[r²SCAN+rVV10] monoclinic BiSc2AlTe5 [No. 6]: ΔEf = -0.9 eV/atom
[vdW-DF3-opt2] rhombohedral RhSbS3 [No. 148]: ΔEf = -0.4 eV/atom
[r²SCAN] monoclinic BaIn2O4 [No. 11]: ΔEf = -2.2 eV/atom
[r²SCAN] PbInTiS4 [Pnma]: ΔEf = -1.0 eV/atom